At the rev-vdW-DF2 level, W2Mo2Se3Te5 (P3m1) (-1.5% equibiaxial strain in (0001)) (remark: doubtful) shows a direction-averaged hole mass mh (harmonic mean) of 3.557 m_0.

According to PBEsol, Ba3Mg2Cu2Sb4 (P-3m1) has a shear modulus (VRH average) of 29.32 GPa, a VRH-averaged elastic modulus E of 72.29 GPa, a stiffness matrix element C11 of 90.00 GPa, a stiffness matrix element C12 of 29.46 GPa and a stiffness matrix element C13 of 25.53 GPa.